Simulation summary

Within ωB97X-D3(BJ), gaseous WO2(OtBu)2⁻ (doublet, anion of: bis(tert-butoxo)dioxotungsten) is found to have a net atomic charge of tungsten in the Hirshfeld scheme of 0.64 e, a Hirshfeld charge of each terminal oxygen attached directly to the central tungsten of -0.47 e, a Hirshfeld charge on each tert-butoxo ligand of -0.35 e, a spin population (Hirshfeld) of the tungsten atom of 0.76, a Hirshfeld spin population on each terminal O atom bonded to the central W of 0.01 and a Hirshfeld spin population on each tert-butoxo ligand of 0.11.